Calculated properties

Calculations on the dissociation of adsorbed (CH3)2NNH2 to adsorbed N(CH3)2 and NH2 on the Mo(110) surface with NH preadsorbed at a coverage of 10.7 nm⁻² (1.12 nm² of surface per periodic cell) with harmonic transition-state theory on RPBE//rev-vdW-DF2 (remark: any barrier to entering the layer is left out; may be too fast, as any rise to the separated fragments isn't counted; further bonds break past the saddle) yield a log10 of the reaction probability per collision from the gas (300 °C, if the layer doesn't block it) of -14.0. Calculations on the reaction Ir(MeCp)(cod)* → Ir(MeCp)* + cod* on Ir(211) precovered with 5.5 H per nm² (1.82 nm² cell, cod: 1,5-cyclooctadiene) with harmonic transition-state theory on rev-vdW-DF2 (remark: this method missed its lab check on clean surfaces' barriers; the barrier may be far too high, as the path may not begin at the reactant's lowest pose; a lower path may have been missed; any barrier to entering the layer is left out; may be too fast, as any rise to the separated fragments isn't counted) yield a log10 of the reaction probability per collision from the gas (300 °C, if the layer doesn't block it) of 0.0. With harmonic transition-state theory on r2SCAN+rVV10//rev-vdW-DF2, we obtain for (CH3)2NNH2(ads) → CH3N(CH2)NH2(ads) + H(ads) on Ru(0001) at an O precoverage of 9.8 nm⁻² (1.02 nm² of surface per periodic cell) (remark: the same calculation in rev-vdW-DF2 missed its lab check on clean surfaces' barriers; any barrier to entering the layer is left out; may be too fast, as any rise to the separated fragments isn't counted) a log10 of the reaction probability per collision from the gas (300 °C, if the layer doesn't block it) of 0.0. Calculations on the decomposition of adsorbed Rh(Me-amd)(CO)<sub>2</sub> into Rh(CH<sub>3</sub>NC(CH<sub>3</sub>)NCH<sub>2</sub>)(CO)<sub>2</sub>* plus H* on rhodium ((111) facet) preloaded with 23.5 B per square nanometre (1.57 nm² cell, Me-amd: N,N'-dimethylacetamidinate) with harmonic transition-state theory on RPBE//rev-vdW-DF2 (remark: the layer has a lower arrangement that the search missed; the surface itself rearranges; the search may have missed a lower arrangement of the layer) yield a log10 of the reaction probability per collision from the gas (300 °C) of -16.4.